Simulation summary

Task: estimate the DFT-PBEsol result for SnGeSi12 (space group R3m, no. 160) ((0001) in-plane biaxial strain of +1.5%).
Answer: lattice parameter a 3.960 Å, unit-cell parameter c 66.72 Å, ρ 2.904 g/cc, mean NN distance 2.374 Å, minimum first-shell distance around Sn 2.509 Å and largest Sn–ligand distance in the first coordination shell 2.588 Å

Task: estimate the DFT-PBE result for NiPtW2 (space group Pmmm, no. 47) ((001) in-plane biaxial strain of +1%).
Answer: largest Ni–ligand distance in the first coordination shell 2.749 Å and perpendicular strain ε⊥ along the (001) normal -0.623 %